Computed values

NaHf<sub>2</sub>N<sub>3</sub> [P-3m1], +1% equibiaxial strain in (0001), other strain components zero | BLYP | lowest optical-branch frequency at the BZ center (negative for an imaginary mode): 56.43 cm⁻¹
LaPd<sub>2</sub>Au [P4/mmm] | PBEsol | Debye temperature derived from elastic moduli: 211.2 K
Zr<sub>6</sub>MnIn<sub>2</sub> [P-62m] | PBEsol | lowest optical-branch frequency at the BZ center (negative for an imaginary mode): 61.48 cm⁻¹
B19 TiAu, -3% equibiaxial strain in (100), other strain components zero | HSE06 (remark: without LO-TO splitting) | highest phonon wavenumber at q = 0 (without LO–TO splitting): 254 cm⁻¹
V3W [P4/mmm] | HSE06 | calculated band gap: 0.00 eV
RbK2H2F [I4/mmm], -0.75% (001) biaxial strain | PBEsol | strain energy E<sub>s</sub>: 0.371 meV/atom | mean in-plane stress (negative in compression): -0.369 GPa
ordered Hf<sub>0.75</sub>Ti<sub>0.25</sub>Zn [Im-3m] | PBEsol (remark: doubtful: the cell and its end members may not have kept one structure) | excess enthalpy over a mechanical mixture of P4/mmm TiZn and P4/mmm HfZn: 14.55 meV/atom
Sr<sub>2</sub>K<sub>2</sub>NiO<sub>2</sub>Se<sub>2</sub> [I4/mmm] | r²SCAN+rVV10 | net spin moment: 0.21 μB/atom
ordered In<sub>1.5</sub>Ga<sub>1.5</sub>AsBi<sub>2</sub> [Pmm2] | r2SCAN | near-Fermi-level density of states (DOS, window half-width ≈ 0.4 eV): 0.094 states/eV per atom
AlIn3P2AsSb [P1] | HSE06 | lattice parameter along the a axis: 6.007 Å | cell parameter along the b axis: 6.012 Å | c-axis length: 7.307 Å | density: 4.848 g/cm3 | average nearest-neighbor distance ⟨d<sub>NN</sub>⟩: 2.497 Å | shortest As–neighbor distance in the first coordination shell: 2.491 Å
ZrPdCu<sub>4</sub> [F-43m] | HSE06 | bulk modulus B<sub>0</sub>: 151 GPa
CsRb<sub>2</sub>InBr<sub>4</sub> [P2/m] | r²SCAN+rVV10 | volume: 40.6 Å³/atom
V<sub>3</sub>WAl<sub>2</sub>C<sub>2</sub> [P3m1] | PBEsol | C<sub>33</sub>: 337.4 GPa | C<sub>44</sub>: 158.4 GPa | polycrystalline Poisson's ratio ν (Hill average): 0.209 | polycrystalline P-wave velocity: 7.280 km/s | transverse acoustic velocity v<sub>T</sub> in polycrystalline form: 4.417 km/s | Debye temperature derived from elastic moduli: 633.7 K
Ti<sub>2</sub>NbAl<sub>3</sub> [Cmmm] | MS2 | near-Fermi-level density of states (DOS, window half-width ≈ 0.2 eV): 0.640 states/eV per atom
Ti<sub>4</sub>V<sub>4</sub>C<sub>3</sub>N [I4mm] | r2SCAN | lowest optical-branch frequency at the BZ center (negative for an imaginary mode): 156.4 cm⁻¹
TiRh [Cmcm] | HSE06 | near-Fermi-level density of states (DOS, window half-width ≈ 0.4 eV): 0.574 states/eV per atom
TiV2MoN4 [P3m1] | HSEsol | calculated band gap: 0.00 eV
CuIrSiS<sub>4</sub> [Imma] | DD-RSH-CAM | calculated band gap: 2.14 eV
VGeO<sub>4</sub> [I-4], ε_[001] = -1%, uniaxial | HSE06 | maximum atom-resolved spin moment: 0.798 μ_B
V5Pb [Cmmm] | PET-OMat-S (machine-learned potential) | ΔE<sub>f</sub>: 0.17 eV per atom
cubic antiperovskite Ca<sub>3</sub>GeO, +1.5% uniaxial deformation along [001], cell otherwise fixed | BEEF-vdW (remark: without LO-TO splitting) | highest phonon wavenumber at q = 0 (without LO–TO splitting): 317 cm⁻¹
B2 NiAl [Pm-3m], +2% uniaxial strain along [110], other dimensions held | PET-MAD-S 1.6 (machine-learned potential) (remark: without LO-TO splitting) | highest phonon wavenumber at q = 0 (without LO–TO splitting): 305 cm⁻¹
Ga<sub>3</sub>NP<sub>2</sub> [Imm2], (001) biaxial strain, ε = +0.8% | HSE06 | calculated lowest direct bandgap: 1.225 eV
La<sub>3</sub>Y<sub>3</sub>Bi<sub>3</sub>Te<sub>2</sub>Se [Cm], at 1 GPa | r²SCAN+SOC | calculated band gap: 0.00 eV